Computed values

PBEsol gives CaAuLi in Imm2 (at 1.5 GPa) a density of states within about 0.2 eV of the Fermi level of 0.474 states/eV per atom.
optB88-vdW gives Rh2PtCu3 in Amm2 a formation energy of 0.03 eV per atom.
r2SCAN gives AlGa4P3Sb2 in R3m (on the lattice of Ga4AlAs3Sb2) a lowest optical phonon at the zone centre (negative if imaginary) of 42.70 cm⁻¹.
LDA (VWN) predicts that Ta3Nb5Mo4 in I4/mmm has a density of states within about 0.4 eV of the Fermi level of 0.963 states/eV per atom.
r2SCAN gives AgBaGe in P-6m2 a formation energy of -0.45 eV per atom.
vdW-DF3-opt2 predicts that MgKCsSe2 in I-4m2 has a hole mass (harmonic mean over directions) of 1.625 m_e.
LDA predicts that alpha-WP2 (+3% biaxial strain in the (100) plane, other dimensions held) has a density of states within about 0.2 eV of the Fermi level of 0.324 states/eV per atom.
PBEsol gives GaNiPt in P6_3/mmc a lowest optical phonon at the zone centre (negative if imaginary) of 85.03 cm⁻¹.
PBEsol predicts that TaZrScO6 in P4_2nm has an elastic constant C13 of 144.1 GPa, an elastic constant C33 of 449.5 GPa, an elastic constant C44 of 93.08 GPa, a Poisson's ratio (Hill average) of 0.300, a longitudinal speed of sound in a polycrystal of 7.315 km/s and a transverse speed of sound in a polycrystal of 3.907 km/s.
PBEsol predicts that MgSrO4 in C2 has a lowest optical phonon at the zone centre (negative if imaginary) of 148.2 cm⁻¹, a mean electronic relative permittivity of 3.433 and a long-wavelength refractive index (mean over directions) of 1.853.
PBEsol predicts that Ni2PdGe4 in R-3m (+3% biaxial strain in the (0001) plane) has a volume of 15.7 Å³ per atom.
AM05 predicts that SnTiZnMgO6 in R3 has a hole mass (harmonic mean over directions) of 1.492 m_e.
PBEsol gives AuAg3La2Si4 in C222 (at 3 GPa) a lowest optical phonon at the zone centre (negative if imaginary) of 78.69 cm⁻¹.
MACE-MPA-0 (machine-learned potential) predicts that GaAlZn3CdNa2Te8 in P1 has a lowest optical phonon at the zone centre (negative if imaginary) of 31.48 cm⁻¹.
MS-B86bl gives Sn2Pd in Fm-3m a density of states within about 0.2 eV of the Fermi level of 0.372 states/eV per atom and a mean Fermi velocity of 9.813 10⁵ m/s.
rev-vdW-DF2 predicts that In2S2Se in Immm has a volume of 25.2 Å³ per atom.
PBEsol gives Fe2PbS4 in I4/m a formation energy of -0.41 eV per atom.
MACE-MPA-0 (machine-learned potential) gives Nb3AuN in Pm-3m a longitudinal speed of sound in a polycrystal of 6.034 km/s, a transverse speed of sound in a polycrystal of 2.884 km/s and an elastic Debye temperature of 388.5 K.
optB88-vdW predicts that CaMg5As4 in P-3m1 (-1.5% biaxial strain in the (10-10) plane) has a theoretical smallest direct gap of 1.250 eV.
r2SCAN gives PbSnAu2Ag2O4 in C2 (remark: without LO-TO splitting) a highest zone-center phonon frequency of 553 cm⁻¹.
HLE17 gives AlB3P3As in Pm a mean electron effective mass of 0.39 electron masses.
LDA predicts that ScRbTe2 in P6_3/mmc (+1.6% biaxial strain in the (0001) plane) has a volume of 32.0 Å³ per atom.
r2SCAN gives InGa4As2Sb3 in Imm2 (-1% biaxial strain in the (001) plane) a longest distance from As to its first shell of neighbours of 2.646 Å and a strain normal to the (001) plane of 0.893 %.
r2SCAN predicts that SrBaRbO6Br in R3m (on the lattice of RbBaSrO6I) has a mean distance to the nearest neighbour of 2.079 Å.